Computed values

Within r2SCAN, the (121) surface plane of Bi2F10K2Tl (P4/m) is found to have a surface energy of 0.22 J/m2.
Within r2SCAN, the (010) surface plane of BiFeMnO12Sr3Ta2 (Cc) is found to have a surface energy of 1.27 J/m2.
The (100) surface of Mn2NbAl (Fm-3m) was studied in r2SCAN, where its surface energy equals 1.96 J/m2.
The (10-12) surface of PbGe2O6 (P-31m) was studied in r2SCAN, where its surface energy equals 1.20 J/m2.